formula & system & theory & remark & result \\
\hline
cyclo[CCHCH(O)CHCH] adsorbed on Ir(100) & - & r2SCAN+rVV10//rev-vdW-DF2 & the same calculation in rev-vdW-DF2 missed its lab check & formation energy (against H2O(g), CH4(g) and H2(g)) 5.35 eV \\
O-site N near the a-Al$_{2}$O$_{3}$/a-InGaZn$_{4}$O$_{7}$ interface & 1.0 Å into the amorphous InGaZn4O7 from interface 1, at a site bonded to 1 Al + 2 Ga + 1 Zn, Fermi level at the VBM of amorphous InGaZn4O7, against N2 molecules and O2 molecules & r2SCAN & one site in one model; includes a wider rearrangement of the stack; not converged with the cell's size; not checked against measurements & formation energy (charge +4) 3.81 eV \\